DFT results

Calculations on monoclinic CsTiTeSe (space group #9) with DFT-LDA (remark: doubtful: it includes the strain energy of another functional's geometry) yield a ΔE_mix vs. C2/c CsTiTe2 and C2/c CsTiSe2 of 4.494 meV atom⁻¹.